Q: What does r2SCAN+rVV10 give for Ba4AuSe3 (space group Pm-3m)?
A: The Bader partial charge averaged over Ba sites is 1.39 e, the Bader partial charge averaged over Au sites is -1.23 e and the Bader partial charge averaged over Se sites is -1.44 e.

Task: estimate the r²SCAN result for Al₄Zn₃PdCa₂ (space group P4̄m2).
Answer: reflectivity at 450 nm 54 %, reflectivity at 550 nm 55 %, reflectivity at 633 nm 61 % and reflectivity at 650 nm 61 %